[LMBJ] Ba2KCsSb2 [P-3m1], 1 + 1 superlattice: hole effective mass m_h* harmonically averaged over directions = 0.235 mₑ
[HSE06 hybrid DFT] Zn2Au2CaSr [Pmc21], 1 + 1 superlattice: density of states within about 0.4 eV of the Fermi energy = 0.467 states/eV per atom
[rev-vdW-DF2] Re2S2SeTe [P3m1]: enthalpy of formation = -0.16 eV/atom
[HSE06 hybrid DFT] NiCoMo2 [I4/mmm]: computed E_g = 0.00 eV
[MACE-MPA-0 (machine-learned potential)] Cd2MgCaSrBaSb2As2 [Cm], 2 + 2 superlattice: enthalpy of formation = -0.77 eV/atom
[PBEsol+D3(BJ)] CdSiN2 [I-42d]: computed E_g = 1.78 eV
[GGA-PBEsol] NiCoTa4 [Cmme], 1 + 1 superlattice: V/N = 15.1 Å3/atom
[PET-MAD-S 1.6 (machine-learned potential)] SnPbCdZnK2Rb2 [Cm], 2 + 2 superlattice: V/N = 39.6 Å3/atom
[PET-OMat-S (machine-learned potential)] Au3CuIn [P3m1]: enthalpy of formation = -0.03 eV/atom
[MACE-MPA-0 (machine-learned potential)] Co4NbMn [F-43m], 1 + 1 superlattice: Debye temperature Θ_D from the average sound velocity = 427.9 K
[HSE03] Zn4Mg2S4TeSe [Cm]: computed E_g = 1.82 eV
[DFT-LDA] CoTiB3 [Cmcm]: computed E_g = 0.00 eV
[GGA-PBEsol] AlWNbTa [P4/mmm], 4 + 4 superlattice: computed E_g = 0.00 eV
[GGA-PBEsol] HfZr2Rh3 [Immm]: V/N = 17.5 Å3/atom
[TASK] Rb2CuAuC4 [P4/mmm], 1 + 1 superlattice: median ħω of optical transitions = 5.821 eV
[DD-RSH-CAM] Nb2LuYO8 [C2], 1 + 1 superlattice: computed E_g = 6.38 eV